At the PBEsol on HSE06 geometries level, a Ga atom occupying a Zr lattice site neighboring a La atom occupying a Zr lattice site (GaZr–LaZr) in monoclinic ZrO2 (charge -1, spin 1/2, about C1 symmetry, nucleus: Zr with 7 O at 2.02 to 2.34 Å, 2.14 Å from the atom with the most spin) (remark: this charge is never the stable one; the isotropic part is numerically unsure by about 3 MHz; the isotropic part lacks core polarization) shows an isotropic ⁹¹Zr hyperfine coupling a of 4.04 MHz. At the DD-PBE0 on HSE06 geometries level, an Al atom occupying a Hf lattice site neighboring a F atom occupying an O lattice site (AlHf–FO) in HfZrO4 (No. 7) (polar orthorhombic phase, Hf and Zr in alternate (001) planes, charge +1, spin 1/2, on the O site with 2 Hf and 1 Zr at a mean 2.11 Å, about C1 symmetry, nucleus: Zr with 7 O at 2.02 to 2.43 Å, 2.43 Å from the atom with the most spin) (remark: a lower, rearranged state exists; the isotropic part is numerically unsure by about 3 MHz; the isotropic part lacks core polarization) shows an isotropic ⁹¹Zr hyperfine coupling a of 7.68 MHz.